Calculated properties

| Formula | Space group | System | Functional | Volume change [%] |
|---|---|---|---|---|
| tetragonal PdFeOTe | P4/nmm, #129 | at 1.5 GPa | DFT-PBEsol | -1.373 |
| tetragonal Sr₂AlO₃H | I4mm, #107 | at 3 GPa | DFT-r2SCAN | -2.718 |
| rhombohedral Ga₄AlBN₆ | R3, #146 | at 2 GPa | DFT-HSE06 | -0.889 |
| rhombohedral InBNP | R3m, #160 | at 10 GPa | DFT-r2SCAN | -6.201 |
| tetragonal TaRu₅Si₄ | P4/mmm, #123 | at 4 GPa | DFT-r2SCAN | -1.386 |
| tetragonal Be₂CuAlTe₄ | I4̄2m, #121 | at 1.5 GPa | DFT-r2SCAN | -2.424 |
| trigonal LaCuS₂ | P3m1, #156 | at 1 GPa | DFT-r2SCAN | -1.427 |
| tetragonal Co₂HfSi₂ | I4/mmm, #139 | at 4 GPa | DFT-PBEsol | -1.842 |
| BaWAs3 | C2/m | at 3 GPa | DFT-r2SCAN | -6.143 |
| Ge2MnSe4 | R-3m | at 3 GPa | r2SCAN+rVV10 | -6.010 |
| tetragonal LaYV₂O₈ | I4̄m2, #119 | at 9 GPa | DFT-r2SCAN | -6.015 |
| trigonal ZnSiN₂ | P3m1, #156 | at 12 GPa | DFT-r2SCAN | -5.434 |
| trigonal TiSi₂C₃ | P3m1, #156 | at 20 GPa | DFT-r2SCAN | -8.079 |
| rhombohedral ordered In₀.₂Ga₀.₈Sb | R3m, #160 | at 1.5 GPa | DFT-r2SCAN | -2.743 |
| trigonal Al₃AsSb₂ | P3m1, #156 | at 2 GPa | DFT-r2SCAN | -3.036 |
| tetragonal K₄H₃F | I4/mmm, #139 | at 1.5 GPa | DFT-r2SCAN | -6.901 |
| tetragonal TiPt₆Pd | P4/mmm, #123 | at 10 GPa | DFT-r2SCAN | -3.548 |
| rhombohedral ordered AlP₀.₇₅As₀.₂₅ | R3m, #160 | at 4 GPa | DFT-r2SCAN | -4.121 |
| tetragonal ordered Hg₀.₅Zn₀.₅Se | P4̄m2, #115 | at 3 GPa | DFT-r2SCAN | -4.566 |
| FeIr2Rh | I-4m2 | at 2 GPa | DFT-r2SCAN | -0.678 |
| rhombohedral CaIn₂SnO₆ | R3, #146 | at 12 GPa | DFT-HSE06 | -6.440 |
| tetragonal AlB₃N₄ | P4̄m2, #115 | at 6 GPa | DFT-r2SCAN | -1.753 |
| tetragonal KRbH₂F₄ | I422, #97 | at 8 GPa | DFT-r2SCAN | -15.74 |
| tetragonal CdIn₂SiN₄ | I4̄2m, #121 | at 10 GPa | DFT-HSE06 | -5.266 |